Calculations on rhombohedral Al9NiTi2Pt3 (R3) with DFT (LDA) yield a formation energy from the elements of -0.53 eV/atom.

Calculations on tetragonal ordered IrIn0.2Ga0.8 (P4/mmm) with SevenNet-0 (machine-learned potential) yield a lowest optical-branch frequency at the BZ center (negative for an imaginary mode) of 25.71 cm-1.

With TASK, we obtain for the trigonal CuLaS2(11-20) surface (P3m1) (12.1 Å slab) an IP of 3.69 eV.

Calculations on trigonal SrSbAsO6 (P312) with DFT-HSE06 yield an a-axis lattice constant of 5.076 Å, a c lattice constant of 5.428 Å, a density ρ of 5.215 g/cm³, a ⟨d_NN⟩ of 1.933 Å and a separation of the closest pair of atoms of 1.840 Å.